According to derived from r2SCAN, and from the RPA on the lowest face (on RPBE's orbitals, with r2SCAN's relaxation), B20 RhSi in P213 has a ratio of shear modulus times atomic spacing to surface energy by the RPA of 12.1.